First-principles data

When ScTi2Fe3 (P4/mmm, No. 123) is calculated with MACE-MPA-0 (machine-learned potential), the lowest zone-centre optic mode frequency (negative when imaginary) is 113.2 cm^-1.
When Cu2CdSiS4 (I-42m, No. 121) is calculated with PET-MAD-S 1.6 (machine-learned potential), the lowest zone-centre optic mode frequency (negative when imaginary) is 54.56 cm^-1.
We ran PET-MAD-S 1.6 (machine-learned potential) on Mg6In2N (Fm-3m, No. 225) and found that its lowest zone-centre optic mode frequency (negative when imaginary) is 95.79 cm^-1.
We ran PET-MAD-S 1.6 (machine-learned potential) on YZn2Ge2 (Cmcm) and found that its lowest zone-centre optic mode frequency (negative when imaginary) is 53.52 cm^-1.
When Hg2Zn3SeTe4 (R3m) is calculated with PET-MAD-S 1.6 (machine-learned potential), the lowest zone-centre optic mode frequency (negative when imaginary) is 18.37 cm^-1.
When IrRh2Pt (R-3m) is calculated with DFT (PBEsol), the lowest zone-centre optic mode frequency (negative when imaginary) is 67.40 cm^-1.
When Sn2SbSe4 (Fdd2) is calculated with PET-OMAD-S (machine-learned potential), the lowest zone-centre optic mode frequency (negative when imaginary) is 34.53 cm^-1.
When TaNb2W2Mo (Cmmm, No. 65) is calculated with DFT (PBEsol), the lowest zone-centre optic mode frequency (negative when imaginary) is 62.84 cm^-1.